When cobalt blue (CoAl2O4) (lattice parameters set to CoNi2O4 values) is calculated with DFT (r2SCAN), the average nearest-neighbor distance ⟨dNN⟩ is 1.931 angstrom and the mean Al-site bond distance (CN = 6) is 1.925 angstrom.